Simulation summary

## In3Lu4Ga (P4/mmm)
WC results
remark: doubtful: it includes the strain energy of another functional's geometry
energy of formation: -0.47 eV per atom

## Pb4ZnS2Se3 (R-3m)
PET-OMat-S (machine-learned potential) results
energy of formation: -0.51 eV per atom

## silicon monoselenide (Fm-3m)
r2SCAN results
remark: doubtful: it includes the strain energy of another functional's geometry
energy of formation: 0.15 eV per atom

## InGa4As4Sb (Cm)
r2SCAN results
energy of formation: -0.38 eV per atom

## Nb-Mo-Co compound Nb6MoCo5 (Immm)
MACE-MPA-0 (machine-learned potential) results
energy of formation: -0.03 eV per atom

## MgCd2Zn2O5 (magnesium cadmium zinc oxide) (I-4m2)
vdW-DF2 results
remark: doubtful: it includes the strain energy of another functional's geometry
energy of formation: -1.75 eV per atom

## Cr6AgSe8 (R-3)
SevenNet-l3i5 (machine-learned potential) results
energy of formation: -0.38 eV per atom

## V4AuAlSi2 (vanadium gold aluminum silicide) (P-6m2)
LDA results
energy of formation: 0.10 eV per atom

## Ta-Mo compound TaMo2 (P6_3/mmc)
LDA results
remark: doubtful: it includes the strain energy of another functional's geometry
energy of formation: 0.11 eV per atom

## Co-Au-In-Bi compound Co10Au2In3Bi (Pmmm)
r2SCAN results
energy of formation: 0.27 eV per atom

## Ag8Pb (I4/mmm)
r2SCAN results
energy of formation: 0.04 eV per atom

## Hf-Fe-Ir compound Hf4Fe3Ir (P4/mmm)
LDA results
energy of formation: -0.57 eV per atom